chalcopyrite MgSiN₂ (110) surface in I4̄2d, No. 122, 8.2-Å-thick slab; DFT-r2SCAN (remark: doubtful: it includes the strain energy of another functional's geometry); surface energy: 2.25 J/m²
CdCl2-type CdBr₂, neutral oxygen interstitial (Oᵢ), Br-rich limit, 36-atom supercell; r²SCAN+D3(BJ) (remark: doubtful: it includes the strain energy of another functional's geometry); formation energy: 0.72 eV
Ga3AlAs4 in Cm, (010) surface, 6.1 Å film; PBE+D3(BJ); electron affinity: 4.63 eV
Pt₄SeS₇, neutral platinum vacancy defect (Vac_{Pt}) (next to 6 S) in a sheet, 36 atoms per supercell; DFT-HSE06 (remark: doubtful); electron affinity: 6.14 eV
In₂GaAlO₆ in R3, No. 146, cadmium substitutional on gallium (Cd_{Ga}), 1 out of 4; PBE+D3(BJ); net spin moment of the cell: 1 μB; largest spin moment on one atom: 0.117 μB
HfSe₂ in P3̄m1, No. 164, at a (0001) biaxial strain of -1.5%; PBE+D3(BJ); computed gap between filled and empty levels: 0.065 eV
Sb2Se2Te in R3m, sheet, 1 layer; rev-vdW-DF2 (remark: doubtful); electron affinity: 4.98 eV
W₂SSe₂Te in P3m1, No. 156, neutral tellurium vacancy defect (Vac_{Te}), 24-site supercell, all Δμ = 0 relative to the elemental phases; DFT-r2SCAN (remark: doubtful: it includes the strain energy of another functional's geometry); formation energy: 1.62 eV
SnGeO₄ in Cmmm, No. 65, neutral germanium vacancy defect (Vac_{Ge}), 24 atoms per supercell; DFT (LDA); mean outward shift of the defect site's first shell of neighbours: 0.133 Å; largest shift of a host atom: 0.232 Å
MoReS₂Te₂ in Imm2, No. 44, chlorine substitutional on sulfur (Cl_{S}) (next to 2 Mo and 1 Re), 1 out of 8; vdW-DF2 (remark: doubtful); density of states within about 0.4 eV of the Fermi level: 0.347 states/eV per atom
Mo₂Se₃Te in Cm, No. 8; DFT (LDA); formation energy: -0.55 eV per atom
cubic NiO (001) surface, 6.3-Å-thick slab; DFT-PBE (remark: not the ground state; doubtful); mean distance to the nearest neighbour: 2.075 Å; shortest distance between two atoms: 2.043 Å